Simulation summary

HfTi3Si4 (Pmmm, No. 47) ((001) plane strained biaxially by +0.5%) was studied in PBE, where its electronic DOS in a window of about ±0.2 eV centered on the Fermi energy equals 0.582 states/eV per atom, its E(ε) − E(0) equals 0.368 meV/atom and its direction-averaged in-plane stress σip (positive for tension) equals 0.865 GPa. FeB3N4 (P-6m2, No. 187) (at 1.5 GPa) was studied in GFN1-xTB (tight binding), where its electronic DOS in a window of about ±0.2 eV centered on the Fermi energy equals 0.139 states/eV per atom. RuB2 (Pmmn, No. 59) (uniaxial [100] strain of -2.4%, laterally clamped) was studied in revPBE, where its electronic DOS in a window of about ±0.2 eV centered on the Fermi energy equals 0.196 states/eV per atom. hcp Zr was studied in r²SCAN, where its electronic DOS in a window of about ±0.2 eV centered on the Fermi energy equals 0.838 states/eV per atom. VWN2Se2 (P4/mmm) was studied in r²SCAN, where its electronic DOS in a window of about ±0.2 eV centered on the Fermi energy equals 0.423 states/eV per atom, its electron spin polarization in an energy window around EF equals 10.39 % and its maximum atom-resolved spin moment equals 1.398 Bohr magnetons. Within PBEsol, Ti2PtNiSi4 (Pm) (-1% biaxial strain in the (001) plane) is found to have an electronic DOS in a window of about ±0.2 eV centered on the Fermi energy of 0.332 states/eV per atom. Within LAK, Li2PdAl (F-43m) (on the lattice of Li2AgAl) is found to have an electronic DOS in a window of about ±0.2 eV centered on the Fermi energy of 0.382 states/eV per atom and a mean Fermi speed of 8.590 10⁵ m/s. Ba2FeNbO6 (P4/mmm, No. 123) ((110) plane strained biaxially by +1.6%) was studied in PBE, where its electronic DOS in a window of about ±0.2 eV centered on the Fermi energy equals 0.249 states/eV per atom, its electron spin polarization in an energy window around EF equals -47.29 %, its maximum atom-resolved spin moment equals 3.436 Bohr magnetons, its E(ε) − E(0) equals 5.281 meV/atom and its direction-averaged in-plane stress σip (positive for tension) equals 3.678 GPa.